Simulation summary

α-cristobalite SiO2(101) with 4.9 single silanols per nm², after adding 2.5 HCl per nm², one impact of a neutral 50 eV Ar atom, incident along the normal, aimed at a point 0.1 Å from the highest Si atom, on a line that passes 1.16 Å from H 0.5 Å above the top and 0.81 Å from O 0.1 Å below the top, slab at 0 K / r²SCAN molecular dynamics (remark: one trajectory, not a mean) / greatest recoil energy of any of the slab's Cl atoms: 1.94 eV / greatest recoil energy of any of the slab's H atoms: 2.36 eV
(100) face of Si0.5Ge0.5 with a dimer reconstruction of 2×1 periodicity and one chemisorbed chlorine per dimer atom, one impact of a neutral 50 eV Ar atom, incident at 55° from the normal, on a line that passes 1.64 Å from Cl 2.0 Å above the top and 1.44 Å from Cl 1.9 Å above the top, slab at 0 K / r²SCAN molecular dynamics (remark: one trajectory, not a mean) / greatest recoil energy of any of the slab's Cl atoms: 12.36 eV